{"compound": "(100) surface of antipolar orthorhombic (Pbca) Hf0.5Zr0.5O2", "system": "long axis a, with water at a chemical potential of -1.0 eV from a free molecule's energy at 0 K, lowest termination found", "method": "r2SCAN+rVV10", "remark": "this method missed its lab check", "surface energy [J/m²]": 1.12}
{"compound": "Pca2_1-phase HfO2(110)", "system": "polar axis c, with water at a chemical potential of -1.0 eV from a free molecule's energy at 0 K, lowest termination found", "method": "r2SCAN+rVV10", "remark": "this method missed its lab check", "surface energy [J/m²]": 1.00}
{"compound": "(101) surface of anatase (I41/amd) TiO2", "system": "with water at a chemical potential of -1.5 eV from a free molecule's energy at 0 K, lowest termination found", "method": "r2SCAN+rVV10", "remark": "not checked against measurements", "surface energy [J/m²]": 0.86, "water coverage [H2O per nm²]": 0}